WMoTe4, sheet, -1.6% biaxial strain in its plane by DFT (LDA) -> lowest q = 0 optical phonon frequency ν_opt (minus sign if imaginary) 78.16 cm^-1
ordered Sn0.25Si0.75O2 (Fmm2, no. 42) by DFT-PBEsol -> lowest q = 0 optical phonon frequency ν_opt (minus sign if imaginary) -127.3 cm^-1, direction-averaged optical dielectric constant 2.140, orientationally averaged refractive index in the long-wavelength limit 1.463
N2VW (Pmm2, no. 25) by DFT-PBEsol -> lowest q = 0 optical phonon frequency ν_opt (minus sign if imaginary) 218.0 cm^-1
Na2PdGeO4 (P-3m1) by PET-OMat-S (machine-learned potential) -> lowest q = 0 optical phonon frequency ν_opt (minus sign if imaginary) -85.13 cm^-1
ordered In0.5Ga0.5P0.5Sb0.5 (R3m, no. 160), -1.5% biaxial strain in the (0001) plane, other dimensions held by DFT-PBEsol -> lowest q = 0 optical phonon frequency ν_opt (minus sign if imaginary) 27.16 cm^-1
LuO3Y (R-3c, no. 167) by SevenNet-0+D3(BJ) (machine-learned potential) -> lowest q = 0 optical phonon frequency ν_opt (minus sign if imaginary) -202.1 cm^-1
MoN2Zr (R-3m, no. 166) by MACE-MPA-0 (machine-learned potential) -> lowest q = 0 optical phonon frequency ν_opt (minus sign if imaginary) -128.3 cm^-1
Al3C3Sc (P6_3/mmc, no. 194), +1% uniaxial strain along [0001], other dimensions held by DFT-PBEsol -> lowest q = 0 optical phonon frequency ν_opt (minus sign if imaginary) 73.77 cm^-1
Be2PtRu (P4/mmm, no. 123), +1.2% shear strain between [100] and [001] by DFT-PBEsol -> lowest q = 0 optical phonon frequency ν_opt (minus sign if imaginary) 116.7 cm^-1
ordered W0.5Mo0.5S2 (P-6m2, no. 187), at 0.5 GPa by PBE+D3(BJ) -> lowest q = 0 optical phonon frequency ν_opt (minus sign if imaginary) 34.51 cm^-1, direction-averaged optical dielectric constant 12.32
Li2CrO4 (Cmcm) by DFT-PBEsol -> lowest q = 0 optical phonon frequency ν_opt (minus sign if imaginary) 91.80 cm^-1
HgMgS3Zn (P3m1, no. 156) by MACE-MPA-0 (machine-learned potential) -> lowest q = 0 optical phonon frequency ν_opt (minus sign if imaginary) 35.86 cm^-1
GePdPt (Amm2, no. 38) by PET-MAD-S 1.6 (machine-learned potential) -> lowest q = 0 optical phonon frequency ν_opt (minus sign if imaginary) 40.21 cm^-1
BiLi3 (P6_3/mmc, no. 194) by MACE-MPA-0 (machine-learned potential) -> lowest q = 0 optical phonon frequency ν_opt (minus sign if imaginary) 40.03 cm^-1
ordered Mg0.5Hg0.25Zn0.25S (Cm, no. 8) by MACE-MPA-0 (machine-learned potential) -> lowest q = 0 optical phonon frequency ν_opt (minus sign if imaginary) -33.61 cm^-1
NiPdSi2 (P2_1/m, no. 11) by SevenNet-l3i5 (machine-learned potential) -> lowest q = 0 optical phonon frequency ν_opt (minus sign if imaginary) 93.52 cm^-1
HfZrGe2O8 (I-4m2) by MACE-MPA-0 (machine-learned potential) -> lowest q = 0 optical phonon frequency ν_opt (minus sign if imaginary) 114.2 cm^-1
L10 PdPt (P4/mmm, no. 123) by MACE-MPA-0 (machine-learned potential) -> lowest q = 0 optical phonon frequency ν_opt (minus sign if imaginary) 126.8 cm^-1
C5Si4Ta (R3m, no. 160) by PET-MAD-S 1.6 (machine-learned potential) -> lowest q = 0 optical phonon frequency ν_opt (minus sign if imaginary) 95.67 cm^-1
Ti4NbN5 (Immm) by SevenNet-0 (machine-learned potential) -> lowest q = 0 optical phonon frequency ν_opt (minus sign if imaginary) 98.15 cm^-1
B3 OZn, -1% biaxial strain in the (111) plane by PET-MAD-S 1.6 (machine-learned potential) -> lowest q = 0 optical phonon frequency ν_opt (minus sign if imaginary) 397.5 cm^-1
ordered Ga0.8Al0.2P (R3m, no. 160) by GFN1-xTB (tight binding) -> lowest q = 0 optical phonon frequency ν_opt (minus sign if imaginary) 51.23 cm^-1
ordered KCl0.8I0.2 (P4/mmm, no. 123) by DFT-PBE -> lowest q = 0 optical phonon frequency ν_opt (minus sign if imaginary) -36.43 cm^-1
GeSn2N4 (Pm) by PET-OMat-S (machine-learned potential) -> lowest q = 0 optical phonon frequency ν_opt (minus sign if imaginary) -133.3 cm^-1
CdCl2-type Cl2Ni (R-3m, no. 166), -1% biaxial strain in the (0001) plane by rev-vdW-DF2 -> lowest q = 0 optical phonon frequency ν_opt (minus sign if imaginary) 169.5 cm^-1
SnSi3 (P3m1), on the lattice of GeSi3 by PET-OMat-S (machine-learned potential) -> lowest q = 0 optical phonon frequency ν_opt (minus sign if imaginary) 36.35 cm^-1
PbSSeZn (R3m, no. 160) by DFT-PBEsol -> lowest q = 0 optical phonon frequency ν_opt (minus sign if imaginary) 60.84 cm^-1
L12 Ni3Pt, on the lattice of PtCu3 by EAM (force field) -> lowest q = 0 optical phonon frequency ν_opt (minus sign if imaginary) 145.4 cm^-1
SnSi7 (P-43m), +1% biaxial strain in the (001) plane by GFN1-xTB (tight binding) -> lowest q = 0 optical phonon frequency ν_opt (minus sign if imaginary) 75.23 cm^-1
La2PN (P4/mmm) by MACE-MPA-0 (machine-learned potential) -> lowest q = 0 optical phonon frequency ν_opt (minus sign if imaginary) -196.6 cm^-1
ZrSi5N8 (R-3m) by DFT-PBE -> lowest q = 0 optical phonon frequency ν_opt (minus sign if imaginary) 96.57 cm^-1, direction-averaged optical dielectric constant 6.492
Ge2PbSn (Pmm2, no. 25), -2.4% biaxial strain in the (100) plane by PET-OMAD-S (machine-learned potential) -> lowest q = 0 optical phonon frequency ν_opt (minus sign if imaginary) 30.92 cm^-1